Calculated properties

With B3LYP-D4/C-PCM, we obtain for the first transition state in the aqueous cleavage of the Ge-Si bond of Ge(SiH3)F2-SiH3 (a cluster model of SiGe) by HF2⁻ (3 further explicit waters, etchant at 1 mol/L, associative path; at this point: Ge-O forms and 2 H transfers) a Ge-Si bond distance (bond to the leaving group) of 2.397 Å, a magnitude of the unstable-mode frequency of 755 1/cm, a Ge···O distance for the bond being formed of 2.140 Å and a forming bond–leaving group bond angle of 91 °.